m-HfO$_{2}$, neutral Hf self-interstitial (Hf$_\text{i}$), 24-atom cell
functional: HSE06@PBE
calculated largest energy gap near the Fermi level: 3.340 eV
calculated HOMO-LUMO gap: 0.832 eV
measured: undoped HfO2 (monoclinic, P21/c): band gap 5.8 eV